ZrNiCuSi2 (I-4m2), (100) surface, 7.4 Å film; SCAN+rVV10; work function 4.53 eV